Simulation summary

crystal & symmetry & functional & modulus of rigidity (Hill average) [GPa] & Hill-averaged Young's modulus [GPa] & polycrystalline Poisson's ratio ν (Hill average) & polycrystalline longitudinal sound velocity [km/s] & polycrystalline shear wave velocity [km/s] & Debye characteristic temperature from elastic data [K] \\
\hline
NbSc₂O₅ & Cmc2₁ & MACE-MPA-0 (machine-learned potential) & 51.14 & 137.5 & 0.344 & 7.273 & 3.548 & 499.3 \\